DFT results

When Sb substituting for Mn (site 2 of 2) in MnBi2S4 in P-1 (1 in 4) is calculated with r²SCAN (remark: not the ground state), the lattice constant a is 4.010 Å, the lattice constant b is 6.689 Å, the lattice constant c is 13.56 Å, the mean distance from the doped site to its 6 nearest neighbours is 2.763 Å and the change in volume per atom is 1.516 %.

We ran r²SCAN on Ta_Zr (12-fold site) in Zr₃TiRh₄ intermetallic in P4/mmm (1 out of 12) and found that its lattice constant a is 3.071 Å, its lattice constant c is 14.20 Å, its mean distance from the doped site to its 12 nearest neighbours is 2.842 Å and its change in volume per atom is -0.871 %.

When ScSb3Se3Te3 in Cm is calculated with r²SCAN+D3(BJ), the lattice constant a is 7.112 Å, the lattice constant b is 4.107 Å and the lattice constant c is 20.09 Å.

We ran r²SCAN+D3(BJ) on Pt₄S₃Se₇Sn in P3m1 and found that its lattice constant a is 3.690 Å and its lattice constant c is 26.98 Å.

When Co_Ir in MnIrPtGa intermetallic in I4̄m2 (1 out of 8) is calculated with PBEsol, the lattice constant a is 3.956 Å, the lattice constant c is 7.023 Å, the mean distance from the doped site to its 12 nearest neighbours is 2.662 Å and the change in volume per atom is -0.908 %.

Measurements on Mn4N (Pm-3m) find a = 3.86 Å (ε, face-centered cubic). When antiperovskite Mn4N in Pm-3m is calculated with r²SCAN, the lattice constant a is 3.982 Å.

We ran PBEsol on Ni_Mn in Hf₂Mn₃Fe intermetallic in R3̄m (1 out of 12) and found that its lattice constant a is 4.816 Å, its lattice constant c is 12.06 Å, its mean distance from the doped site to its 6 nearest neighbours is 2.460 Å and its change in volume per atom is -0.164 %.

When Te_Se in AsLa₂Se in P4/mmm (1 out of 8) is calculated with r²SCAN, the lattice constant a is 4.368 Å, the lattice constant c is 6.167 Å, the mean distance from the doped site to its 6 nearest neighbours is 3.169 Å and the change in volume per atom is 1.225 %.